| compound | symmetry | theory | G$_{VRH}$ [GPa] | E$_{Hill}$ [GPa] | single-crystal elastic constant C11 [GPa] | single-crystal elastic constant C12 [GPa] | single-crystal elastic constant C13 [GPa] | single-crystal elastic constant C33 [GPa] |
|---|---|---|---|---|---|---|---|---|
| rhombohedral InGaO$_3$ | R3c | PBEsol | 75.47 | 198.1 | 325.0 | 158.7 | 104.3 | 236.6 |